Simulation summary

orthorhombic ordered Hf$_{0.75}$Ti$_{0.25}$TaSi (Amm2, no. 38) | SG4 | volume 17.2 Å³/atom
orthorhombic ordered Sn$_{0.5}$Ge$_{0.5}$S$_{0.5}$Se$_{0.5}$ (Pmmn, no. 59) | PET-OMat-S (machine-learned potential) | volume 24.8 Å³/atom
CdZn2S2Te (P3m1), neutral Zn-on-Cd antisite, 24-atom cell, from the pure elements | r²SCAN+D4 | formation energy -0.27 eV
(010) tetragonal Hf$_2$Ni$_2$AlSb surface (I$\bar{4}$2d, no. 122), 10.5 Å film | HISS+SOC | ionization potential 4.14 eV
quadruple perovskite CaCu3Mn4O12 (Im-3), Sb substituting for Mn, 1 in 8 | r²SCAN | largest spin moment on one atom 2.910 μB
trigonal plutonium(III) oxysulfide (P$\bar{3}$m1, no. 164) | GGA-PBEsol | largest spin moment on one atom 4.201 μB
(100) monoclinic PtPdZn$_4$ surface (C2/m, no. 12), 12.2 Å film | HSE | computed band gap 0.00 eV
(100) tetragonal ordered Cd$_{0.6}$Zn$_{0.4}$S$_{0.6}$Te$_{0.4}$ surface (I$\bar{4}$m2, no. 119), 4.2 Å film | DFT-LDA | computed smallest direct gap 1.518 eV
(100) tetragonal ScFeSi surface (I4/mmm, no. 139), 3.8 Å film | GGA-PBEsol | surface energy 2.26 J/m2
orthorhombic Y$_8$C$_2$BiSb$_3$ (Amm2, no. 38) | HSE | formation energy -0.93 eV/atom
hexagonal Zr$_3$PtPd$_2$Al$_3$ (P$\bar{6}$2m, no. 189) | GGA-PBEsol | computed band gap 0.00 eV
tetragonal Au$_9$AgIn$_2$ (P4/mmm, no. 123), neutral Ag interstitial, 24-atom cell, from the pure elements | HSE (remark: doubtful: it includes the strain energy of another functional's geometry) | formation energy 3.89 eV